DFT results

SnBiTe3 [R-3] | HSE06+D3(BJ) | formation enthalpy: -0.19 eV/atom